Within transition-state theory on optB88-vdW//r2SCAN+rVV10 (no better than guessing on published processes), the initial uptake of MoO2Cl2 with no inhibitor on bare Cu(110) versus amorphous HfO2 with 6.7 OH per nm² (precursor at 10 Pa) (remark: r2SCAN+rVV10 missed its lab check on sticking probabilities; first steps on ideal surfaces, not a film's selectivity; one patch of a glass that a learned potential made; this approach missed its lab check on selectivity; uptake on Cu(110) may be too high) is found to have a log10 of the uptake selectivity for Cu(110) over HfO2 (ratio of rates) at 250 °C of 0.0.